First-principles data

HSE run on AlGa₃N₂AsSb [Pmm2, #25] (remark: doubtful: the cell and its end members may not have kept one structure) finished: formation energy referenced to the Pmm2 phases of Al₄N₂AsSb and Ga₄N₂AsSb = 28.83 meV per atom